## GaAs (gallium(III) arsenide) (F4̄3m), Ge replacing As at the coherent twin interface with (111) twin plane, rotation twin, charge state -1, relative to the same bulk site on the lower-energy side of the polar boundary
PBEsol on rescaled r2SCAN geometries (VASP) results
remark: not checked against measurements; uncertain by about 0.005 eV from the potential step across the fault
site energy at 1.2 Å from the fault center toward the cation face (hexagonal stacking): 0.015 eV
site energy E_site in cubic (ABC) stacking at a distance of 2.1 Å from the central plane of the fault in the anion-face direction: 0.010 eV
E_site at d = 4.5 Å from the fault center (cation-face side, cubic layer): 0.000 eV

## GaP (gallium(III) phosphide) (F4̄3m), He interstitial at the (111) intrinsic stacking fault, q = 0, with respect to the lowest-energy site in the bulk
HSE06 on r2SCAN geometries (VASP) results
remark: not checked against measurements
relative energy of the site coordinated by 3 Ga and 3 P atoms, 1.7 Å from the fault centre towards the anion-terminated face: -0.219 eV

## Ge (germanium) (Fd3̄m), Hf substituting for Ge at an extrinsic stacking fault (ESF) on (111), 0 charge state, referenced to the corresponding site in the bulk
r2SCAN (VASP) results
remark: not checked against measurements
E_site at d = 1.2 Å from the fault center (cubic layer): -0.097 eV
site energy at 2.0 Å from the fault center (hexagonal stacking): -0.133 eV
site energy at 4.5 Å from the fault center (hexagonal stacking): -0.142 eV
E_site at d = 5.3 Å from the fault center (cubic layer): -0.086 eV
E_site at d = 8.6 Å from the fault center (cubic layer): 0.000 eV

## SiC (P63mc), Ge on C's site at the single Shockley stacking fault (3,1) on (0001), 4H polytype, Zhdanov numbers counted towards the Si face, charge 0, relative to its cubic site in the bulk
PBEsol on rescaled r2SCAN geometries (VASP) results
remark: not checked against measurements
E_site at d = 0.9 Å from the fault center (cation-face side, cubic layer): 0.011 eV
site energy E_site in cubic (ABC) stacking at a distance of 1.6 Å from the central plane of the fault in the anion-face direction: 0.022 eV
site energy at 3.5 Å from the fault center toward the cation face (hexagonal stacking): -0.008 eV